## CaCuO2 [P4/mmm], -0.75% uniaxial strain along [110]
PBEsol results
volume: 11.4 Å³/atom

## tetragonal Ba2RuSnO6 [P4/mmm]
r2SCAN results
remark: doubtful
lowest optical phonon at the zone centre (negative if imaginary): 97.24 cm⁻¹

## tetragonal Ru2GeZn [P4/mmm]
r2SCAN results
volume: 13.5 Å³/atom

## WMoRuPt [Pmmm]
PBEsol results
density of states within about 0.2 eV of the Fermi level: 0.570 states/eV per atom
mean Fermi velocity: 5.804 10⁵ m/s
shear modulus (Hill average): 177.9 GPa
Young's modulus (Hill average): 450.6 GPa
Drude plasma energy (mean over directions): 6.419 eV
resistivity times mean free path, ρλ (mean over directions): 8.128 10⁻¹⁶ Ω m²

## orthorhombic Ca2GeSe4 [Ama2]
HSE06 results
theoretical smallest direct gap: 2.603 eV

## tetragonal Pb2GaNbO6 [P4/mmm]
r2SCAN results
volume: 12.6 Å³/atom

## monoclinic YGaN2 [P2/m], using the ScGaN2 cell parameters
PBEsol results
theoretical smallest direct gap: 0.932 eV

## trigonal Sn3MoS6Se2 [P3m1]
HSE06 results
theoretical band gap: 0.00 eV

## Y2SiMoO8 [I-4]
SevenNet-0+D3(BJ) (machine-learned potential) results
volume: 11.8 Å³/atom

## orthorhombic Na3InP2 [Ibam], biaxially strained by -3% in the (001) plane, cell otherwise fixed
PBEsol results
lowest optical phonon at the zone centre (negative if imaginary): 39.08 cm⁻¹

## monoclinic LiHgI3 [C2/m]
LDA results
volume: 33.8 Å³/atom

## Sc2AsSe [Pmmn]
OFR2 results
density of states within about 0.2 eV of the Fermi level: 0.364 states/eV per atom

## monoclinic Mg2ZnI6 [C2/m], using the Mg2CdI6 cell parameters
HSE06+D3 results
mean distance to the nearest neighbour: 2.901 Å
mean distance from the Zn site to its 6 nearest neighbours: 2.881 Å

## ZnAlAsS [R3m]
WC results
hole mass (harmonic mean over directions): 0.271 m_e
shear modulus (Hill average): 34.37 GPa
Young's modulus (Hill average): 88.72 GPa
elastic constant C11: 123.7 GPa
elastic constant C12: 46.74 GPa

## CdHgZn2Se3Te [P1]
PBE0 results
shear modulus (Hill average): 21.31 GPa
Young's modulus (Hill average): 56.39 GPa
highest zone-centre vibration of the computed cell: 206.7 cm⁻¹
energy of mixing from Cd2Zn2Se3Te and Hg2Zn2Se3Te in the C2 structure: 0.220 meV/atom
Poisson's ratio (Hill average): 0.323
longitudinal speed of sound in a polycrystal: 3.643 km/s

## triclinic ZnCd2S2Se [P1]
HSE06 results
remark: without LO-TO splitting
highest zone-center phonon frequency: 308 cm-1